YHfPt₆ (space group Cmmm) (P4/mmm order) was studied in r²SCAN, where its lattice parameter a equals 5.721 Å, its cell parameter along the b axis equals 5.723 Å, its lattice constant c equals 8.115 Å, its volumetric mass density equals 17.97 g/cc and its mean nearest-neighbour distance equals 2.821 Å.
Within PBEsol, manganese(II) hexafluorotitanate (space group P1̄) (-3% biaxial strain in the (010) plane) (remark: doubtful) is found to have a lattice parameter a of 5.262 Å, a cell parameter along the b axis of 5.243 Å and a perpendicular strain ε_⊥ along the (010) normal of -1.425 %.